First-principles data

We ran r²SCAN on an O atom (bonded to 2 In and 1 Ga; 2.75 Å from the defect) at interstitial H (charge -1; as H on metal; nearest metals In at 1.8 Å, Ga at 2.7 Å, Zn at 2.9 Å, Ga at 2.9 Å and In at 2.9 Å) in amorphous InGaZnO4 (cooled at 3 K/ps) (remark: such values missed their lab check; a learned potential made the glass; usually not the lowest form at this charge; includes a lasting rearrangement of the glass) and found that its ¹⁷O QCC (C_Q) is 4.63 MHz and its EFG asymmetry parameter η is 0.38.
When a missing O atom neighboring a missing Zn atom (V_O–V_Zn) in wurtzite ZnO (charge 0, atom: Zn with 3 O at 1.89 to 1.90 Å, 2.4 Å from the defect) is calculated with r²SCAN ΔSCF (remark: such values missed their lab check, which had only other elements), the Zn 2p binding energy shift with respect to the pristine bulk is 1.07 eV, the initial-state contribution to the Zn 2p core-level shift relative to the perfect crystal is 1.27 eV and the final-state contribution to the Zn 2p core-level shift relative to the perfect crystal is -0.20 eV.
When WCl₅ on free-standing single-layer h-BN (0.74 intact molecules per nm²) is calculated with r²SCAN+rVV10, the shortest nonbonded W···N distance between adsorbate W and surface N is 3.88 Å and the largest W-Cl bond length change upon adsorption is 0.055 Å.
When the reaction O-SiCl3* + NH3 → O-SiCl2(NH2)* + HCl (co-reactant's ligand exchange; following O-H* + SiCl4 → O-SiCl3* + HCl; the grafted Si is bonded to one O of the surface) on hydroxylated (101) surface of α-cristobalite SiO₂, 4.9 OH nm⁻², all single silanols (in-plane supercell area 1.63 nm²) is calculated with transition-state theory on HSE06-D3(BJ)//r²SCAN+rVV10 (remark: r2SCAN+rVV10 missed its lab check on barriers; the products lie above the transition state), the common logarithm of the barrier-crossing frequency per free site, in s⁻¹, from the gas at 1 Torr and 100 °C is 3.4, the common logarithm of the barrier-crossing frequency per free site, in s⁻¹, from the gas at 1 Torr and 200 °C is 3.3, the common logarithm of the barrier-crossing frequency per free site, in s⁻¹, from the gas at 1 Torr and 300 °C is 3.2, the common logarithm of the barrier-crossing frequency per free site, in s⁻¹, from the gas at 1 Torr and 400 °C is 3.2, the common logarithm of the rate constant in s⁻¹ for the adsorbed reactant to cross the barrier at 100 °C is 4.9 and the common logarithm of the rate constant in s⁻¹ for the adsorbed reactant to cross the barrier at 200 °C is 6.7.
We ran LAK on ScIrGe (space group Pnma) (r2SCAN structure, axes b < a < c) and found that its ballistic conductance per unit area across the (111) plane is 0.151 ×10¹⁵ S/m².
We ran HSE06 on substitutional Al neighboring substitutional B (Al_Si–B_Si) in diamond cubic Si (space group Fd3̄m) (ground-state structure at each charge state q) (remark: a charge isn't stable at this strain) and found that its strain-induced change in formation energy of the defect in charge state 0, most favourable orientation, (001) biaxial strain of +2% is 85 meV.
We ran HSE06 on Ca on Ga's site in wurtzite GaN (space group P63mc) (in its lowest form at each charge) (remark: not checked against measurements) and found that its algebraically smallest eigenvalue of Pij, the elastic dipole tensor, in the -1 charge state with EF at the valence-band edge (positive if the crystal expands) is 13.0 eV, its intermediate principal value of the elastic dipole tensor (positive = expansive) for charge state -1, Fermi level at the VBM is 14.3 eV and its highest elastic dipole principal value for the defect with charge -1, Fermi level at the top of the valence band (expansion positive) is 14.3 eV.
When trimethyl(pyrrolidino)silane adsorbed on β-Si3N4(0001) with 6.0 NH2 and 6.0 NH per nm² (coverage 0.67 per nm², intact) is calculated with r²SCAN+rVV10, the sum of the net atomic Bader charges over the adsorbate is 0.01 e and the shift in the local vacuum level above the surface upon adsorption is -0.03 eV.
When the reaction HfCp2Me2 → Hf(C5H5)2Me* + Me* (HfCp2Me2 = bis(cyclopentadienyl)dimethylhafnium) at a full inhibitor layer of bis(dimethylamino)dimethylsilane (bound by SiMe2(NMe2)2 → SiC4H12N* + C2H6N*; 1.3 per nm²) on clean W(110) surface (in-plane cell area 1.48 nm²) is calculated with r²SCAN+rVV10 (remark: not checked against measurements; an unconfirmed saddle; the inhibitors move aside, over an unknown barrier), the saddle-point energy relative to the isolated reactants is 1.51 eV, the barrier height measured from the adsorbed state is 2.26 eV and the change in transition-state energy on inhibition, inhibited minus uninhibited, most favourable site on each surface is 3.91 eV.
When NH₂⁻ formation from MoCl₃(NH₂) by gas-phase DEA with loss of neutral MoCl₃ is calculated with ωB97M-V//ωB97X-D3(BJ) (remark: not checked against measurements), the thermochemical threshold Eth(0 K) is 2.34 eV.
We ran r²SCAN+rVV10//rev-vdW-DF2 on cleavage of hydrogen from surface-bound SiHCH₂CHCH₂, with SiCH₂CHCH₂ and H both staying adsorbed, on NiSi₂(111) terminated by silicon (remark: not checked against measurements) and found that its ΔE_rxn (species adsorbed separately) is 0.12 eV.
We ran rev-vdW-DF2 on MoF6 adsorbed on Mo(110) precovered with 10.7 Si per nm² (1.12 nm² cell) (remark: the surface itself rearranges) and found that its Bader net charge Q_ads is -1.59 e, its adsorption-induced work function change is 0.55 eV and its highest harmonic vibrational frequency of the adsorbate is 691 cm⁻¹.
We ran harmonic transition-state theory on RPBE//rev-vdW-DF2 on the reaction HI* → H* + I* on Al/Ni-terminated NiAl(110) precovered with 10.7 O per nm² (slab cell with a surface area of 0.94 nm²) (remark: the surface itself rearranges; an adsorbed state may be short-lived; the saddle is mainly another motion than the bond's breaking; the reactant is unbound in this method, so this means little) and found that its log10 of the forward rate coefficient in s⁻¹ at 200 °C is 12.7, its log10 of the forward rate coefficient in s⁻¹ at 300 °C is 12.8 and its log10 of the forward rate coefficient in s⁻¹ at 400 °C is 12.9.
We ran rev-vdW-DF2 on the reaction AlH2(acac)* → AlH2* + acac* on Ru(0001) (acac: acetylacetonate) (remark: this method missed its lab check) and found that its Ea from the adsorbed reactant is 1.70 eV and its transition-state energy relative to the gas-phase reactant is -1.74 eV.
When the gas-phase dissociation SnMeF2⁻ → SnF2 + CH3⁻ is calculated with ωB97M-V//ωB97X-D3(BJ) (remark: not checked against measurements), the D(0 K) is 3.57 eV.
We ran ωB97M-V/SMD//B3LYP-D4 on hydrolysis of Si(CH₃)(NH₂)₂–NHSiH₃ (a cluster mimicking SiCN) at the Si–N bond promoted by H₃PO₄(aq) (3 added explicit waters, c(etchant) = 1 mol/L, along the associative path) (remark: this method missed its lab check) and found that its G_rel of the reactant complex (RC) at 25 °C, with the infinitely separated reactants set to zero is -13.8 kJ mol⁻¹, its G_rel of the 1st TS (forming Si–O bond, 25 °C, zero at separated reactants) is 19.4 kJ mol⁻¹, its G_rel of the 1st intermediate (adduct, T = 25 °C, referenced to separated reactants) is -6.2 kJ mol⁻¹, its Gibbs free energy change from the isolated reactants to the second transition state (involving 2 H transfers) at 25 °C is 2.2 kJ mol⁻¹, its ΔG(IM2) relative to isolated reactants (adduct, T = 25 °C) is -52.9 kJ mol⁻¹ and its G(TS3, H transfer) − G(isolated reactants) at 25 °C is -14.7 kJ mol⁻¹.
We ran DD-PBE0 on HSE06 geometries on a vacancy of Ge in zinc-blende SiGe (space group F-43m) (an ordered alloy, charge -1, spin 1/2, about Cs symmetry, nucleus: Si with 3 Ge at 2.42 to 2.46 Å, with the most spin) (remark: a lower, rearranged state exists; the state is in doubt; the ground state is unsure) and found that its N↑ − N↓ in the atom's Voronoi cell is 0.237 electrons.
When Zr5Al4 (space group P63/mcm) (r2SCAN structure) is calculated with HSE06 + Boltzmann transport with a constant mean free path (remark: not checked against measurements), the orbital MR (B ⊥ I, Bλ = 100 T nm, three-axis average) is 3.3 %, the orbital MR (B ⊥ I, Bλ = 1000 T nm, three-axis average) is 55 %, the longitudinal orbital magnetoresistance Δρ/ρ at Bℓ = 100 T nm, averaged over three axes is 1.5 % and the longitudinal orbital magnetoresistance Δρ/ρ at Bℓ = 1000 T nm, averaged over three axes is 21 %.
We ran a collision-limit estimate on r²SCAN-D4//PBE0-D3(BJ) with Lindemann falloff on the gas-phase reaction CH4 → CH3 + H (remark: not checked against measurements) and found that its common logarithm of an upper bound to k in s⁻¹ at 300 °C, N₂ bath gas at 100 Pa is -25.2.
We ran B2GP-PLYP-D3(BJ)//ωB97X-D3(BJ) on the gas-phase dissociative electron attachment e⁻ + SnMe3(CH2tBu) → SnMe3 + CH2tBu⁻ (remark: not checked against measurements) and found that its thermochemical threshold Eth(0 K) is 2.85 eV.
When AlCl3 adsorbed on Ir(111) is calculated with detailed balance with unit sticking on optB88-vdW//rev-vdW-DF2 (remark: the same calculation in rev-vdW-DF2 missed its lab check on binding energies), the lg(k_des/s⁻¹) at T = 200 °C is -4.2, the lg(k_des/s⁻¹) at T = 300 °C is -0.6 and the lg(k_des/s⁻¹) at T = 400 °C is 1.9.
We ran r²SCAN-D4//ωB97X-D3(BJ) on gaseous InBr3(NCMe) (name: (acetonitrile)tribromoindium) (remark: not checked against measurements) and found that its vertical IE is 9.16 eV, its IP_ad is 8.95 eV, its vertical electron affinity EA_v is 0.43 eV, its AEA to a weakly bound anionic complex of fragments is 2.14 eV and its vertical detachment energy of the anion (weakly bound fragments) is 3.82 eV.
When La on the Hf site neighboring a missing O atom (La_Hf–V_O) in monoclinic HfO₂ (O site, CN = 3 (Hf), d_avg = 2.08 Å, M = 1 μB (q = +2), 0 μB (q = +1)) is calculated with DD-r²SCAN (remark: the host itself traps this carrier about as well), the trap level Et − Ev (+2/+1) is 0.64 eV and the trap depth Ec − Et (+2/+1) is 5.94 eV.
When the ring-opening step cyclo[C(CH₃)(O)CHCHCHCH]* -> CH₃C(O)CHCHCHCH* on the Rh(111) surface is calculated with rev-vdW-DF2 (remark: this method missed its lab check), the Ea from the adsorbed reactant is 0.70 eV.